Computed values

Task: estimate the r²SCAN result for a neutral missing arsenic atom in In4P3As (I-42m) (32-site supercell, all Δμ = 0 relative to the elemental phases).
Answer: E_form 3.06 eV

Q: What does SevenNet-0 (machine-learned potential) give for a neutral tin-on-silver antisite (site 5 of 8) in Ag12Sn3Sb (Pmm2) (32-site supercell, all Δμ = 0 relative to the elemental phases)?
A: The E_form is 0.34 eV.

Q: What does GGA-PBEsol give for a neutral missing titanium atom in B2 TiZn (Ti-rich environment, 32 atoms per supercell)?
A: The E_form is 2.01 eV.

Task: estimate the GGA-PBE result for a neutral missing tantalum atom (next to 6 N) in Ta2Nb2CN3 (P3m1) (32-site supercell, all Δμ = 0 relative to the elemental phases).
Answer: E_form 3.44 eV

Task: estimate the GGA-PBE result for a neutral bismuth-on-gallium antisite (site 1 of 2) in LaBiGa2O6 (R3) (30-site supercell, all Δμ = 0 relative to the elemental phases).
Answer: E_form 3.50 eV

Q: What does spline MEAM (force field) give for a neutral Ti vacancy (14-fold site) in Ti (P6/mmm) (36-atom cell, from the pure elements)?
A: The E_form is 2.80 eV.

Task: estimate the LDA result for a neutral missing germanium atom (next to 1 Ge and 3 Si) in SiGe (P-3m1) (in-plane strain: -1.2% biaxial, plane: (0001), cell size: 32 atoms, μ_Si at the Si-rich limit) (remark: doubtful: it includes the strain energy of another functional's geometry).
Answer: E_form 3.37 eV

Task: estimate the RPBE+D3 result for a neutral O vacancy in Na3OCl (Pm-3m) (40-atom cell, from the pure elements) (remark: doubtful: it includes the strain energy of another functional's geometry).
Answer: E_form 5.06 eV

Q: What does r²SCAN give for a neutral missing zirconium atom (site 2 of 2) in HfZr2TiSi8 (Cm) (36-site supercell, all Δμ = 0 relative to the elemental phases)?
A: The E_form is 3.46 eV.

Q: What does AM05 give for a neutral missing germanium atom (site 3 of 5) in SiGe5N8 (Pm) (28-site supercell, all Δμ = 0 relative to the elemental phases) (remark: doubtful: it includes the strain energy of another functional's geometry)?
A: The E_form is 9.40 eV.

Q: What does PBE+D3 give for a neutral missing nitrogen atom in Ga2NAs (P-4m2) (32-site supercell, all Δμ = 0 relative to the elemental phases) (remark: doubtful: it includes the strain energy of another functional's geometry)?
A: The E_form is 1.12 eV.

Q: What does optB88-vdW give for a neutral P vacancy (site 2 of 2) in Ga4P3As (P-4m2) (32-atom cell, from the pure elements) (remark: doubtful: it includes the strain energy of another functional's geometry)?
A: The E_form is 3.12 eV.

Q: What does PET-OMat-S (machine-learned potential) give for a neutral missing nitrogen atom (site 4 of 4) in TiMoN2 (P3m1) (32-site supercell, all Δμ = 0 relative to the elemental phases)?
A: The E_form is 3.06 eV.

Task: estimate the GGA-PBEsol result for a neutral Ti vacancy in TiN (P63/mmc) (48-atom cell, N-rich).
Answer: E_form 1.06 eV

Q: What does GGA-PBEsol give for a neutral missing nitrogen atom (next to 1 Hf and 5 Zr) in HfZr4N5 (I4/m) (30-site supercell, all Δμ = 0 relative to the elemental phases)?
A: The E_form is 3.49 eV.

Q: What does PET-OMAD-S (machine-learned potential) give for a neutral missing tin atom in SnSiGe2 (P3m1) (36-site supercell, all Δμ = 0 relative to the elemental phases)?
A: The E_form is 2.45 eV.